monoclinic Sr3AuSi3 (space group C2/m, No. 12)
functional: revTPSS
cell volume per atom: 26.2 Å^3/atom

orthorhombic TiGe3O8 (space group Cmmm, No. 65), temperature: 300
functional: DFT (r2SCAN)
maximum directional lattice thermal conductivity at room temperature from the Boltzmann transport equation with r2SCAN: 29.32 W/(m·K)
κL (avg., isotopically pure, 300 K, r2SCAN-BTE): 24.30 W/(m·K)
four-phonon (4ph) share of scattering among the phonons responsible for heat transport at room temperature from the Peierls–Boltzmann equation in r2SCAN: 3.9 %
Λ at κ_cum/κL = 0.5 (r2SCAN phonon BTE, 300 K): 44.9 nm
lattice thermal conductivity κa at room temperature from r2SCAN BTE calculations: 20.94 W/(m·K)
r2SCAN lattice thermal conductivity κL in the b direction at room temperature from the phonon Boltzmann equation: 20.67 W/(m·K)